Simulation summary

| Crystal | System | Method | Remark | a_iso(²⁷Al) [MHz] | ²⁷Al anisotropic hyperfine constant b (A∥ = a + 2b) [MHz] |
|---|---|---|---|---|---|
| AlN (aluminum nitride) | Mg atom occupying an Al lattice site next to a Ti atom occupying an Al lattice site, charge -1, spin 1/2, about Cs symmetry, nucleus: Al with 4 N at 1.84 to 1.90 Å, 3.12 Å from the atom with the most spin, mean of 2 alike | r²SCAN on HSE06 geometries | the isotropic part lacks core polarization | 8.35 | 0.92 |